DFT results

When Co_{Ge} in diamond-cubic Ge (#227) (M_tot = 1 μ_B at q = 0, M_tot = 2 μ_B at q = -1) is calculated with r2SCAN (remark: may be a broken-symmetry spin state; depends on the cell's size; such values missed their lab check), the lattice relaxation energy in charge state 0, starting from the relaxed structure of charge state -1 is 0.02 eV, the mean number of phonons emitted (Huang–Rhys factor) on relaxing in charge state 0 from the charge -1 geometry is 2.7, the energy of the effective phonon mode at charge 0, 1D configuration coordinate for the 0/-1 transition is 9 meV, the lattice relaxation energy in charge state -1, starting from the relaxed structure of charge state 0 is 0.03 eV, the mean number of phonons emitted (Huang–Rhys factor) on relaxing in charge state -1 from the charge 0 geometry is 2.5 and the energy of the effective phonon mode at charge -1, 1D configuration coordinate for the 0/-1 transition is 11 meV.
When the transition state for gas-phase ligand exchange between CuCl and SiH(CH3)3 to give CuH and SiCl(CH3)3 (reaction path with spin multiplicity 1) is calculated with ωB97X-D3(BJ), the absolute value of the imaginary frequency is 140 cm-1, the copper–silicon interatomic distance for the additional bond joining the reactants is 2.37 angstrom, the Cu-Si MBO (additional reactant–reactant bond) is 0.49 and the overall charge on the first reactant's atoms by Hirshfeld (stockholder) partitioning is 0.02 e.
We ran HISS on Zr on Hf's site next to a vacancy of O in monoclinic HfO2 (P21/c) (on the O site with 4 Hf neighbours at a mean 2.20 Å, net spin 1 μB at charge +1 and 0 μB at charge 0, in a metastable form at charge +1) (remark: such values missed their lab check) and found that its Eem^vert (e⁻ capture, initial q = +1) is 1.26 eV and its vertical optical transition energy for electron ionization at q = 0 is 3.32 eV.
When dissociative attachment of a free electron to an isolated BI molecule to form B⁻ and I is calculated with ωB97M-V//ωB97X-D3(BJ) (remark: not checked against measurements), the thermodynamic energy threshold E_thr at 0 K is 3.03 eV.
We ran PBE0-D3(BJ)/SMD//B3LYP-D4 on the aqueous cleavage of the Si-C bond of Si(OH)3-CH2Cl (a cluster model of a low-k film, as made or after a plasma) by water (3 additional explicit water molecules, pure water, associative mechanism) (remark: this method missed its lab check) and found that its reactant-complex free energy at 25 °C, referenced to the free reactants is 5.2 kJ mol⁻¹, its Gibbs free energy of the intermediate (adduct) relative to the separated reactants at 25 °C is 58.3 kJ mol⁻¹, its TS2 free energy relative to the reactants at infinite separation (Si-C breaking, transfer of 2 H, T = 25 °C) is 165.0 kJ mol⁻¹ and its product-complex free energy at 25 °C, referenced to the free reactants is -83.7 kJ mol⁻¹.
When the (H_{i} + O_{i}) complex in diamond cubic Si (charge 0, spin 1/2, about Cs symmetry, nucleus: Si with 1 H at 1.72 Å and 3 Si at 2.32 Å, with the most spin) is calculated with HSE06 (remark: this charge is never the stable one; probably depends on the cell's size; the isotropic part lacks core polarization), the smallest-magnitude principal value of the ²⁹Si hyperfine tensor is -48.1 MHz, the intermediate-magnitude principal value of the ²⁹Si hyperfine tensor is -48.6 MHz and the largest-magnitude principal value of the ²⁹Si hyperfine tensor is -126 MHz.
When an anatase cell of 8 TiO2 units in which yttrium replaces 1 of the titanium atoms and fluorine replaces 1 of the oxygen atoms (lowest-energy ordering found, mechanically free, monoclinic Cm, ideal anatase axes chosen so that a ≤ b) is calculated with PBEsol on r2SCAN+rVV10 geometries (remark: not checked against measurements; functionals give different space groups), the ⟨Z*aa⟩ of Ti is 6.07 e, the mean Born charge of titanium in the b direction is 6.46 e, the mean Ti Born charge Z* parallel to the c axis is 5.53 e, the ⟨Z*aa⟩ of Y is 3.52 e, the mean Born charge of yttrium in the b direction is 4.29 e and the mean Y Born charge Z* parallel to the c axis is 4.32 e.
When the aqueous cleavage of the Si-Si bond of Si(SiH3)2(OH)-SiH3 (a cluster model of silicon) by F⁻ (6 further explicit waters, etchant at 1 mol/L, associative path) is calculated with r2SCAN-D4/SMD//B3LYP-D4 (remark: this method missed its lab check; in ωB97M-V/SMD it lies below a neighboring minimum, so is no barrier from that side), the G(TS3, H transfer) − G(isolated reactants) at 25 °C is 45.0 kJ mol⁻¹.
When an ordered alloy with indium at a site fraction x = 1/4 on the gallium sublattice of GaN (#186) (wurtzite-type, uncharged Ga3InN4 cell in space group P3m1 with full (0001) monolayers of In) is calculated with RPBE, the average lattice constant a (per host unit cell) is 3.332 angstrom and the mean cell parameter c, normalised to the host cell is 5.457 angstrom.
When a C atom (in C6H18N3Si; bonded to 3 H and N; C-N 1.45 Å) of reacted SiH(NMe2)3 (split into C6H18N3Si (on Rh) and H (on Rh)) on clean Rh(111) surface (surface coverage 1.01 nm⁻²) is calculated with r2SCAN on r2SCAN+rVV10 geometries (remark: other products may be lower), the Bader effective charge of carbon in the ground state is 0.33 e.
We ran r2SCAN + spin-orbit coupling + Boltzmann transport with a constant relaxation time on RhLa (#63) (r2SCAN-optimized geometry with lattice parameters a < c < b) (remark: the same calculation in r2SCAN missed its lab check on Hall coefficients for a constant mean free path) and found that its ordinary Hall coefficient R0 at 295 K in a weak field parallel to a (negative for electron-like carriers) is -4.99 ×10⁻¹⁰ m³/C, its ordinary low-field Hall coefficient RH for B ∥ b at 295 K (negative for electrons) is 7.34 ×10⁻¹⁰ m³/C, its normal Hall coefficient at 295 K in a weak magnetic field parallel to c (negative for n-type conduction) is -29.3 ×10⁻¹⁰ m³/C and its 295 K ordinary Hall coeff. (low field, avg. over directions, − for electrons, + for holes) is -9.00 ×10⁻¹⁰ m³/C.
We ran one-shot HSE06 on r2SCAN+rVV10 orbitals and geometries on a freestanding (010)-oriented antipolar Pbca ZrO2 thin film with a thickness of 6 cation layers (hkl for a 10.1 × 5.3 × 5.1 Å cell, ε_biax = +1.5%, bare) (remark: not checked against measurements) and found that its E_surf (mean of both faces, relative to the equally strained crystal) is 1.4 J/m^2, its total energy minus that of the strain-free bulk P21/c structure is 461.5 meV per cation and its ΔE_bulk of the parent crystal at the same strain vs. the strain-free m-phase (P21/c) is 75.0 meV per cation.
We ran HSE06 on r2SCAN geometries on an O atom (bonded to 3 In and 1 Ga at 1.82 to 2.34 Å) in In-Ga-O in the amorphous phase (In:Ga at. ratio 3:1) (defect-free, melt-quenched sample 3) (remark: such values missed their lab check; a learned potential made the glass) and found that its C_Q (e²qQ/h) of ¹⁷O is -1.89 MHz.
We ran transition-state theory on ωB97M-V//r2SCAN+rVV10 on the reaction N-H* + Ru(tmm)(CO)3 → N-Ru(CO)3(tmm·H)* (Ru(tmm)(CO)3 = tricarbonyl(trimethylenemethane)ruthenium) on amorphous Si3N4, surface groups: 4.3 NH2/nm² + 4.3 NH/nm² (10 Pa gas pressure, 1.16 nm² cell) (remark: r2SCAN+rVV10 missed its lab check on sticking probabilities; its edge-sharing tetrahedra may be unusually reactive; one patch of a glass that a learned potential made; the reference surface relaxed to a lower form; the saddle may be that of another motion; the slab has a lower form; with estimated vibrations) and found that its log10 of the reverse rate constant in s⁻¹ at 250 °C is 3.5.
We ran r2SCAN on an O atom (bonded to 3 Zn; to 1 In and 2 Zn without the defect; 2.94 Å from the defect) at an O vacancy holding one H (charge -1; as H on metal; the missing O was bonded to 1 In, 1 Ga and 2 Zn; nearest metals Ga at 1.9 Å, Zn at 2.0 Å, Zn at 2.3 Å, In at 2.9 Å and Zn at 3.5 Å) in amorphous 1:3:6 indium-gallium-zinc oxide (remark: not checked against measurements; a learned potential made the glass; it may ionize in a larger cell; metals trap two of the electrons, and in HSE06 such forms are almost never as stable as charge +1; without the cell's charged background, about 0.2 eV higher per unit of positive charge; with the core hole its sign may differ) and found that its initial-state O 1s core-level shift (CLS) from the mean O binding energy in the defect-free film is -0.71 eV and its initial-state contribution to the O 1s binding energy shift, referenced to the same atom with no defect present is -0.03 eV.
We ran r2SCAN+rVV10 on the ligand transfer F* + Si(CH3)3(NMe2) → NMe2* + SiF(CH3)3, which hands NMe2 to a top Zn atom (originally bonded to 4 F and 1 O) on fluorinated wurtzite ZnO(10-10), with 11.9 F per nm² (1.34 nm² cell) (remark: this method missed its lab check on barriers; a higher saddle may lie on the way; a spin crossing wasn't calculated; the barrier may be largely the molecule's release from another site; the path was followed in a higher electronic state; the surface is metastable, as it has a lower form) and found that its ΔE‡ relative to the adsorbed state is 1.47 eV and its transition-state energy relative to the separated reactants is -0.15 eV.